Calculations on an H on metal at interstitial H (charge -1) in amorphous InGaZnO4 (cooled at 3 K/ps) with DFT-r2SCAN (remark: such values missed their lab check, which had only other elements; a learned potential made the glass; most sites include a lasting rearrangement of the glass; most sites probably have a lower form) yield a size of the quadrupole coupling C_Q of ²H (mean over 31 sites) of 0.053 MHz, a size of the quadrupole coupling C_Q of ²H (lowest of 31 sites) of 0.027 MHz, a size of the quadrupole coupling C_Q of ²H (highest of 31 sites) of 0.089 MHz, a scatter (1σ) of the size of the quadrupole coupling C_Q of ²H (over 31 sites) of 0.017 MHz, a size of the quadrupole coupling C_Q of ²H (mean over the 7 sites where it's bonded to 1 Ga and 1 Zn) of 0.067 MHz and a size of the quadrupole coupling C_Q of ²H (mean over the 3 sites where it's bonded to 1 In) of 0.055 MHz.

With HSE06 on r2SCAN geometries, we obtain for a hydroxyl's H at interstitial H (charge +1) in amorphous In-Ga-Zn oxide (In:Ga:Zn = 5:1:6) (remark: such values missed their lab check, which had only other elements; a learned potential made the glass; some sites aren't minima in HSE06; some sites include a lasting rearrangement of the glass) a size of the quadrupole coupling C_Q of ²H (mean over the 8 sites where its O is bonded to 1 In and 2 Zn) of 0.231 MHz.

With LAK on r2SCAN geometries, we obtain for an H on metal at an O vacancy holding one H (charge +1) in amorphous indium gallium zinc oxide with an atomic ratio of In:Ga:Zn = 1:4:1 (remark: such values missed their lab check, which had only other elements; a learned potential made the glass; some sites include a lasting rearrangement of the glass) a size of the quadrupole coupling C_Q of ²H (mean over 24 sites) of 0.075 MHz, a size of the quadrupole coupling C_Q of ²H (lowest of 24 sites) of 0.039 MHz, a size of the quadrupole coupling C_Q of ²H (highest of 24 sites) of 0.114 MHz, a scatter (1σ) of the size of the quadrupole coupling C_Q of ²H (over 24 sites) of 0.014 MHz, a size of the quadrupole coupling C_Q of ²H (mean over the 6 sites where it's bonded to 1 Ga) of 0.076 MHz and a size of the quadrupole coupling C_Q of ²H (mean over the 10 sites where it's bonded to 2 Ga) of 0.079 MHz.

Calculations on a hydroxyl's H at interstitial H (charge +1) in In-Ga-O in the amorphous phase (In:Ga at. ratio 2:1) with DFT-r2SCAN (remark: such values missed their lab check, which had only other elements; a learned potential made the glass; some sites include a lasting rearrangement of the glass) yield a size of the quadrupole coupling C_Q of ²H (mean over 33 sites) of 0.225 MHz, a size of the quadrupole coupling C_Q of ²H (lowest of 33 sites) of 0.142 MHz, a size of the quadrupole coupling C_Q of ²H (highest of 33 sites) of 0.290 MHz, a scatter (1σ) of the size of the quadrupole coupling C_Q of ²H (over 33 sites) of 0.044 MHz, a size of the quadrupole coupling C_Q of ²H (mean over the 7 sites where its O is bonded to 2 In) of 0.266 MHz and a size of the quadrupole coupling C_Q of ²H (mean over the 4 sites where its O is bonded to 2 In and 1 Ga) of 0.254 MHz.

With LAK on r2SCAN geometries, we obtain for a hydroxyl's H at interstitial H (charge +1) in amorphous indium gallium zinc oxide with an atomic ratio of In:Ga:Zn = 2:1:3 (remark: such values missed their lab check, which had only other elements; a learned potential made the glass; some sites include a lasting rearrangement of the glass) a size of the quadrupole coupling C_Q of ²H (mean over 29 sites) of 0.229 MHz, a size of the quadrupole coupling C_Q of ²H (lowest of 29 sites) of 0.116 MHz, a size of the quadrupole coupling C_Q of ²H (highest of 29 sites) of 0.309 MHz, a scatter (1σ) of the size of the quadrupole coupling C_Q of ²H (over 29 sites) of 0.051 MHz, a size of the quadrupole coupling C_Q of ²H (mean over the 8 sites where its O is bonded to 2 In and 1 Zn) of 0.227 MHz and a size of the quadrupole coupling C_Q of ²H (mean over the 3 sites where its O is bonded to 3 In) of 0.250 MHz.

Calculations on an H on metal at interstitial H (charge -1) in amorphous In-Ga oxide (In:Ga = 3:1) with HSE06 on r2SCAN geometries (remark: such values missed their lab check, which had only other elements; a learned potential made the glass; some sites may ionize in a larger cell; some sites aren't minima in HSE06; some sites include a lasting rearrangement of the glass; most sites probably have a lower form) yield a size of the quadrupole coupling C_Q of ²H (mean over 34 sites) of 0.062 MHz, a size of the quadrupole coupling C_Q of ²H (lowest of 34 sites) of 0.023 MHz, a size of the quadrupole coupling C_Q of ²H (highest of 34 sites) of 0.114 MHz, a scatter (1σ) of the size of the quadrupole coupling C_Q of ²H (over 34 sites) of 0.019 MHz, a size of the quadrupole coupling C_Q of ²H (mean over the 21 sites where it's bonded to 2 In) of 0.060 MHz and a size of the quadrupole coupling C_Q of ²H (mean over the 7 sites where it's bonded to 1 In and 1 Ga) of 0.071 MHz.

Calculations on an H on metal at interstitial H (charge -1) in In-Zn-O in the amorphous phase (In:Zn at. ratio 1:2) with DFT-r2SCAN (remark: such values missed their lab check, which had only other elements; a learned potential made the glass; some sites may ionize in a larger cell; some sites aren't minima in HSE06; some sites include a lasting rearrangement of the glass; most sites probably have a lower form) yield a size of the quadrupole coupling C_Q of ²H (mean over 28 sites) of 0.053 MHz, a size of the quadrupole coupling C_Q of ²H (lowest of 28 sites) of 0.028 MHz, a size of the quadrupole coupling C_Q of ²H (highest of 28 sites) of 0.099 MHz, a scatter (1σ) of the size of the quadrupole coupling C_Q of ²H (over 28 sites) of 0.018 MHz, a size of the quadrupole coupling C_Q of ²H (mean over the 3 sites where it's bonded to 2 In and 1 Zn) of 0.035 MHz and a size of the quadrupole coupling C_Q of ²H (mean over the 10 sites where it's bonded to 1 In and 1 Zn) of 0.063 MHz.

With LAK on r2SCAN geometries, we obtain for an H on metal at interstitial H (charge -1) in amorphous indium gallium zinc oxide with an atomic ratio of In:Ga:Zn = 1:3:6 (remark: such values missed their lab check, which had only other elements; a learned potential made the glass; some sites include a lasting rearrangement of the glass; most sites probably have a lower form) a size of the quadrupole coupling C_Q of ²H (mean over 32 sites) of 0.061 MHz, a size of the quadrupole coupling C_Q of ²H (lowest of 32 sites) of 0.037 MHz, a size of the quadrupole coupling C_Q of ²H (highest of 32 sites) of 0.080 MHz, a scatter (1σ) of the size of the quadrupole coupling C_Q of ²H (over 32 sites) of 0.014 MHz, a size of the quadrupole coupling C_Q of ²H (mean over the 6 sites where it's bonded to 1 Ga and 1 Zn) of 0.062 MHz and a size of the quadrupole coupling C_Q of ²H (mean over the 4 sites where it's bonded to 1 In and 1 Zn) of 0.068 MHz.

Calculations on a hydroxyl's H at interstitial H (charge -1; with two electrons trapped on metals) in amorphous Ga2O3 with LAK on r2SCAN geometries (remark: such values missed their lab check, which had only other elements; a learned potential made the glass; some sites may ionize in a larger cell; most sites include a lasting rearrangement of the glass) yield a size of the quadrupole coupling C_Q of ²H (mean over 34 sites) of 0.234 MHz, a size of the quadrupole coupling C_Q of ²H (lowest of 34 sites) of 0.112 MHz, a size of the quadrupole coupling C_Q of ²H (highest of 34 sites) of 0.308 MHz, a scatter (1σ) of the size of the quadrupole coupling C_Q of ²H (over 34 sites) of 0.050 MHz, a size of the quadrupole coupling C_Q of ²H (mean over the 29 sites where its O is bonded to 2 Ga) of 0.234 MHz and a size of the quadrupole coupling C_Q of ²H (mean over the 3 sites where its O is bonded to 3 Ga) of 0.212 MHz.

With LAK on r2SCAN geometries, we obtain for a hydroxyl's H at an O vacancy holding two H (charge +2) in amorphous indium gallium zinc oxide with an atomic ratio of In:Ga:Zn = 1:2:1 (remark: such values missed their lab check, which had only other elements; a learned potential made the glass; some sites include a lasting rearrangement of the glass) a size of the quadrupole coupling C_Q of ²H (mean over 8 sites) of 0.228 MHz, a size of the quadrupole coupling C_Q of ²H (lowest of 8 sites) of 0.132 MHz, a size of the quadrupole coupling C_Q of ²H (highest of 8 sites) of 0.307 MHz and a scatter (1σ) of the size of the quadrupole coupling C_Q of ²H (over 8 sites) of 0.059 MHz.

Calculations on an H on metal at interstitial H (charge -1) in amorphous In-Ga-Zn oxide (In:Ga:Zn = 10:1:1) with HSE06 on r2SCAN geometries (remark: such values missed their lab check, which had only other elements; a learned potential made the glass; some sites aren't minima in HSE06; some sites include a lasting rearrangement of the glass; most sites probably have a lower form) yield a size of the quadrupole coupling C_Q of ²H (mean over the 3 sites where it's bonded to 1 In and 1 Zn) of 0.051 MHz.

With HSE06 on r2SCAN geometries, we obtain for a hydroxyl's H at interstitial H (charge -1; with two electrons trapped on metals) in amorphous indium gallium zinc oxide with an atomic ratio of In:Ga:Zn = 2:1:1 (remark: such values missed their lab check, which had only other elements; a learned potential made the glass; most sites may ionize in a larger cell; some sites aren't minima in HSE06; most sites include a lasting rearrangement of the glass; most sites are probably less stable than at charge +1) a size of the quadrupole coupling C_Q of ²H (mean over the 4 sites where its O is bonded to 1 In, 1 Ga and 1 Zn) of 0.262 MHz and a size of the quadrupole coupling C_Q of ²H (mean over the 4 sites where its O is bonded to 1 In and 2 Zn) of 0.215 MHz.

Calculations on an H on metal at an O vacancy holding two H (charge +2) in In-Zn-O in the amorphous phase (In:Zn at. ratio 2:1) with LAK on r2SCAN geometries (remark: such values missed their lab check, which had only other elements; a learned potential made the glass; some sites include a lasting rearrangement of the glass) yield a size of the quadrupole coupling C_Q of ²H (mean over 8 sites) of 0.056 MHz, a size of the quadrupole coupling C_Q of ²H (lowest of 8 sites) of 0.030 MHz, a size of the quadrupole coupling C_Q of ²H (highest of 8 sites) of 0.069 MHz, a scatter (1σ) of the size of the quadrupole coupling C_Q of ²H (over 8 sites) of 0.014 MHz, a size of the quadrupole coupling C_Q of ²H (mean over the 5 sites where it's bonded to 2 In) of 0.056 MHz and a size of the quadrupole coupling C_Q of ²H (mean over the 3 sites where it's bonded to 1 In and 1 Zn) of 0.056 MHz.

Calculations on an H on metal at an O vacancy holding one H (charge +1) in Ga-Zn-O in the amorphous phase (Ga:Zn at. ratio 5:1) with LAK on r2SCAN geometries (remark: such values missed their lab check, which had only other elements; a learned potential made the glass; some sites include a lasting rearrangement of the glass) yield a size of the quadrupole coupling C_Q of ²H (mean over 24 sites) of 0.084 MHz, a size of the quadrupole coupling C_Q of ²H (lowest of 24 sites) of 0.063 MHz, a size of the quadrupole coupling C_Q of ²H (highest of 24 sites) of 0.110 MHz, a scatter (1σ) of the size of the quadrupole coupling C_Q of ²H (over 24 sites) of 0.013 MHz, a size of the quadrupole coupling C_Q of ²H (mean over the 7 sites where it's bonded to 1 Ga) of 0.082 MHz and a size of the quadrupole coupling C_Q of ²H (mean over the 14 sites where it's bonded to 2 Ga) of 0.085 MHz.